Zr3Cu2Zn7 (R-3m) was studied in DFT-r2SCAN, where its volume per atom equals 15.5 Å³/atom.
Within r2SCAN+rVV10, Tl6ICl5 (C2/m) is found to have a volume per atom of 33.2 Å³/atom.
Within DFT-r2SCAN, NbNiIn (F-43m) is found to have a volume per atom of 17.6 Å³/atom.
Within r2SCAN+rVV10, BaSn6Bi2 (C2/m) is found to have a volume per atom of 31.4 Å³/atom.
Ba4GdTc3O12 (C2/m) was studied in DFT-r2SCAN, where its volume per atom equals 14.9 Å³/atom.
Within DFT-r2SCAN, RbKRuF6 (P312) is found to have a volume per atom of 20.1 Å³/atom.
Within DFT-r2SCAN, TiFeCoZn (Pmmm) is found to have a volume per atom of 12.7 Å³/atom.
Ti2NiIr2AuAl2 (P-4m2) was studied in DFT-r2SCAN, where its volume per atom equals 14.4 Å³/atom.
Within r2SCAN+U, CsPb2CeCl8 (P2/m) is found to have a volume per atom of 35.1 Å³/atom.
Within DFT-r2SCAN, Pd8SbSe2 (C2/m) is found to have a volume per atom of 16.3 Å³/atom.
Within DFT-r2SCAN, BaInGa3 (I4mm) is found to have a volume per atom of 24.5 Å³/atom.
Zr2MnZn16 (R3m) was studied in DFT-r2SCAN, where its volume per atom equals 14.8 Å³/atom.